When the Cd-Zn pair (Cd_Ga–Zn_Ga) in GaN (gallium(III) nitride) (charge 0, spin 1, about C1 symmetry, nucleus: Ga with 4 N at 1.93 to 1.95 Å, 1.93 Å from the atom with the most spin, mean of 2 alike) is calculated with r²SCAN on HSE06 geometries (remark: the sign means little, as η is near 1), the ⁶⁹Ga quadrupolar coupling constant CQ is -6.19 MHz. We ran DD-PBE0 on HSE06 geometries on the Hf-Li pair (Hf_Ga–Li_Ga) in β-gallia (C2/m, monoclinic) (charge +1, spin 1, on the Ga site with 4 O at a mean 1.84 Å and the Ga site with 6 O at a mean 2.00 Å, about C1 symmetry, nucleus: Ga with 6 O at 1.93 to 2.06 Å, 2.01 Å from the atom with the most spin) and found that its ⁶⁹Ga quadrupolar coupling constant CQ is 12.4 MHz and its spin density integrated over the atom's Voronoi cell is -0.007 electrons.